Simulation summary

When the Ag-decorated Σ7(321)/[-111] STGB in bcc-Mo (boundary loaded with 1.08 solute atoms per nm²) is calculated with r²SCAN (remark: this method missed its lab check), the segregation energy from its most stable site in bulk Mo (negative if bound) (most stable site) is -0.82 eV.

We ran RPBE on Re diffusion along the coincidence interface of Mo(001) with TiN(001) (matched at 8:9 surface cells, rotated by 45°, TiN strained by -0.7% and -0.7%) (remark: the same calculation in r2SCAN missed its lab check; an idealized interface) and found that its segregation energy from its most stable site in bulk Mo (negative if bound) is -0.66 eV.